First-principles data

r2SCAN run on orthorhombic niobium nickel antimonide NbNi6Sb in Pmm2 finished: absorption of a small sphere in water (400 to 700 nm) = 11 μm²/μm³, absorption of a small sphere in water (700 to 1350 nm) = 4.0 μm²/μm³
r2SCAN run on orthorhombic TiNbPd4 intermetallic in Pmmm finished: absorption of a small sphere in water (400 to 700 nm) = 9.3 μm²/μm³, absorption of a small sphere in water (700 to 1350 nm) = 5.0 μm²/μm³